adsorbate-free Pt (111) facet, surface Pt atom (bonded to 9 Pt, and to Hf of the adsorbate; level with the adsorbate-free surface's top heavy atom; one of 3 alike) beside the adsorbed product of the step HfCl4 → HfCl3* + Cl*, surface coverage 0.94 nm⁻² by r2SCAN ΔSCF on r2SCAN+rVV10 geometries (remark: its lab check passed, but had no case like this; the program warned about the relaxation's electronic state; the product may have lower forms) -> Pt 4f7/2 BE (vs. E_F, one-point calibration to experiment) 71.06 eV, Pt 4f7/2 binding energy shift relative to the substrate peak -0.01 eV, ΔBE_initial(Pt 4f7/2) vs. substrate peak -0.31 eV, relaxation contribution to the Pt 4f7/2 chemical shift with respect to the substrate peak 0.30 eV